Calculated properties

Q: What does r²SCAN give for cubic perovskite SrFeO3 (space group Pm-3m)?
A: The G is 105 GPa and the Young's modulus is 256 GPa.

Task: estimate the a photovoltaic cell's simulation (drift-diffusion, with HSE06's gap and AMSET on r2SCAN's bands) result for ordered CdTe0.2Se0.8 (space group P3m1, no. 156).
Answer: photovoltaic efficiency η under lamplight 0 %

Q: What does diffusion Monte Carlo on cohesion (with LDA's fixed nodes) give for sodalite-type Sr4Al6O12Te?
A: The DMC atomization energy per atom is 6.03 eV atom⁻¹.

Q: What does r²SCAN give for the (0 1 0) facet of LiAg2F4 (space group Fddd, no. 70)?
A: The specific surface energy is 0.41 J/m^2.